Calculated properties

Within r2SCAN+rVV10//rev-vdW-DF2, CO adsorbed on Si-terminated PtSi(011) (axes b < a < c) carrying 15.8 preadsorbed Si per nm² (A = 1.58 nm²) (remark: the same calculation in rev-vdW-DF2 missed its lab check on clean surfaces; the surface itself rearranges; the search may have missed a lower arrangement of the layer) is found to have an adsorption energy (negative if bound) of -1.11 eV and a change in adsorption energy from the clean surface (positive if weaker) of -0.32 eV.
Within optB88-vdW//rev-vdW-DF2, the reaction Ru(cymene)(chd)(g) + 5 CH3CH(CH3)OH(g) → Ru(s) + 5 CH3C(CH3)O(g) + 8 C2H4(g) (chd: 1,3-cyclohexadiene, cymene: p-cymene) (remark: this method missed its lab check, putting depositions too far uphill) is found to have an electronic reaction energy of 6.15 eV, a reaction free energy with each gas at 1 bar (200 °C) of -0.82 eV, a reaction free energy with each gas at 1 bar (300 °C) of -2.10 eV and a reaction free energy with each gas at 1 bar (400 °C) of -3.36 eV.
A Li interstitial in ordered Mg0.75Cd0.25Te (P-43m) (atomically ordered alloy) was studied in r2SCAN+rVV10, where its Bader charge of the Li atom (defect charge +1) equals 0.88 e.
Within HSE06-D3(BJ)//r2SCAN+rVV10 with a ωB97M-V cluster correction, the etch step (*CH2)(*O)2SiF + HF(g) + NH3(g) → (*CH2)(*O)SiF2 + *OH + NH3(g) (HF breaking the Si-O back bond, with NH3 as the proton's relay; CH2 in place of one of the site's O neighbours) on α-cristobalite SiO2(101) at a single-silanol coverage of 4.9 groups/nm² (in-plane cell area of 1.63 nm²) (remark: not checked against measurements; a proton is already shared or passed in the adsorbed state) is found to have a co-adsorption energy of both molecules before reaction (negative if bound) of -1.76 eV.